Simulation summary

Within r2SCAN meta-GGA, C at a vacancy trap site in V (space group No. 229) (vacancies in equilibrium, under 1 bar each of CH4 and H2, if no compound forms) (remark: not checked against measurements; run without spin, though r2SCAN would give the crystal moments) is found to have a log10 of the solubility in C atoms per host atom (100 °C) of -19.7, a log10 of the solubility in C atoms per host atom (400 °C) of -8.0 and a log10 of the solubility in C atoms per host atom (800 °C) of -2.4.

Interstitial C in TiSi (space group Pnma) (under 1 bar each of CH4 and H2, if no compound forms) was studied in PBEsol on rescaled r2SCAN geometries (remark: not checked against measurements), where its log10 of the solubility in C atoms per host atom (100 °C) equals -28.1, its log10 of the solubility in C atoms per host atom (400 °C) equals -13.2 and its log10 of the solubility in C atoms per host atom (800 °C) equals -6.1.

The C interstitial (C_i) in Fe (space group No. 229) (ferromagnetic, under 1 bar each of CH4 and H2, if no compound forms) was studied in RPBE (remark: this method missed its lab check on heats of solution), where its log10 of the solubility in C atoms per host atom (100 °C) equals -15.6 and its log10 of the solubility in C atoms per host atom (400 °C) equals -6.1.

Interstitial C in Pt (space group Fm-3m) (under 1 bar each of CH4 and H2, if no compound forms) was studied in PBEsol on rescaled r2SCAN geometries (remark: the same calculation in r2SCAN missed its lab check on heats of solution; run without spin, though r2SCAN would give the crystal moments), where its log10 of the solubility in C atoms per host atom (100 °C) equals -32.8, its log10 of the solubility in C atoms per host atom (400 °C) equals -15.8 and its log10 of the solubility in C atoms per host atom (800 °C) equals -7.7.

Within RPBE on rescaled r2SCAN geometries, C at a vacancy trap site in Nb (space group No. 229) (vacancies in equilibrium, under 1 bar each of CH4 and H2, if no compound forms) (remark: not checked against measurements) is found to have a log10 of the solubility in C atoms per host atom (100 °C) of -26.4, a log10 of the solubility in C atoms per host atom (400 °C) of -11.7 and a log10 of the solubility in C atoms per host atom (800 °C) of -4.6.

The C interstitial (C_i) in Rh (space group No. 225) (under 1 bar each of CH4 and H2, if no compound forms) was studied in PBEsol on rescaled r2SCAN geometries (remark: the same calculation in r2SCAN missed its lab check on heats of solution), where its log10 of the solubility in C atoms per host atom (100 °C) equals -20.0, its log10 of the solubility in C atoms per host atom (400 °C) equals -8.7 and its log10 of the solubility in C atoms per host atom (800 °C) equals -3.3.